Computed values

PtAlSi in No. 216
functional: DFT-r2SCAN
formation enthalpy: -0.80 eV per atom

Ca2Mg3Cu in No. 166
functional: OFR2
formation enthalpy: -0.05 eV per atom

WIr in No. 141
functional: DFT-r2SCAN
formation enthalpy: -0.13 eV per atom

HfAg2 in P6/mmm
functional: DFT-HSE06
remark: doubtful: it includes the strain energy of another functional's geometry
formation enthalpy: 0.07 eV per atom

ordered In0.75Ga0.25S in No. 160
functional: HSE06+D3(BJ)
formation enthalpy: -0.72 eV per atom

ordered CdS0.5Se0.25Te0.25 in No. 115
functional: DFT (LDA)
formation enthalpy: -0.54 eV per atom

Ti6Se5O in P-62m
functional: MACE-MPA-0 (machine-learned potential)
formation enthalpy: -1.15 eV per atom

CaMgTl2Cl6 in No. 148
functional: N12
remark: doubtful: it includes the strain energy of another functional's geometry
formation enthalpy: -1.62 eV per atom

AlB2-type BaGa2
functional: PET-OMat-S (machine-learned potential)
formation enthalpy: -0.45 eV per atom

HfZrSnTe6 in No. 156
functional: BEEF-vdW
formation enthalpy: -0.58 eV per atom

AlAsSiO in No. 129
functional: DFT-HSE06
formation enthalpy: -0.95 eV per atom

MoNi3 in No. 223
functional: r2SCAN+rVV10
formation enthalpy: 0.00 eV per atom